{"formula": "löllingite (iron diarsenide)", "case": "at 20 GPa", "xc": "GGA-PBEsol", "longest distance from Fe to its first shell of neighbours [Å]": 2.286, "change in volume [%]": -9.519}